DFT results

| formula | case | functional | remark | result |
|---|---|---|---|---|
| free-standing Hf0.5Zr0.5O2 slab (parent phase: polar orthorhombic Pca21, orientation: (001), cation layers: 6) | polar axis c, Hf and Zr in alternate planes, 1×2 cell, with 3 × (F⁻ added on the positive face and O replaced by F on the negative face) per 53 Å² cell | r2SCAN on r2SCAN+rVV10 geometries | not checked against measurements; includes the effect of the field from its faces' net charge; it may have no barrier to the lower form; rough, as the bare film leaves this phase; only metastable | reaction energy per pair of surface charges added to the bare film, consuming HF and releasing H2O (negative = favorable) -2.244 eV |
| a free-standing (001) film of 6 cation layers cut from polar orthorhombic (Pca21) HfO2 | polar axis c, with 1 H2O taken up on each face per 26 Å² cell, faces named by its polarization as cut | r2SCAN on r2SCAN+rVV10 geometries | the same calculation in r2SCAN+rVV10 missed its lab check; the film left that phase as it relaxed, and what it became depends on the search; rough, as the bare film leaves this phase | adsorption energy per H2O relative to the bare film (negative if favorable) -1.787 eV |